{"compound": "AlGa4InSb6", "space_group": "Cm, #8", "method": "PBE", "E_mix (ref. InGa2Sb3 and AlGa2Sb3, both Imm2) [meV per atom]": 2.127}